Relaxed structures from a DFT study of the gas-phase protolysis Ru(C2H5)Cp(CO)2 + CH3OH → Ru(CH3O)Cp(CO)2 + C2H6

They can include metastable forms and fragments. Learned potentials proposed many of the starting structures.

An intermediate (10 C, 14 H, 3 O and 1 Ru atoms, singlet), relaxed in ωB97X-D3(BJ):
28
pbc="F F F"
Ru 0.634 -0.332 0.632
C 1.033 0.663 -1.724
H 1.657 0.255 -2.534
H 1.696 1.265 -1.091
C -0.155 1.457 -2.252
H 0.186 2.295 -2.882
H -0.753 1.868 -1.426
H -0.818 0.821 -2.856
C 0.566 -0.242 2.782
H 0.116 -1.016 3.402
C -0.092 0.938 2.304
H -1.159 1.138 2.394
C 0.845 1.7 1.574
H 0.64 2.638 1.059
C 2.13 1.035 1.65
H 3.063 1.386 1.212
C 1.96 -0.139 2.412
H 2.737 -0.865 2.652
C -1.306 -0.747 0.13
O -2.295 -0.528 0.798
C 1.003 -2.138 0.35
O 1.248 -3.256 0.266
C -2.787 -1.588 -1.532
H -2.713 -2.045 -2.528
H -3.376 -0.66 -1.582
H -3.284 -2.278 -0.834
O -1.445 -1.321 -1.117
H 0.67 -0.304 -1.256
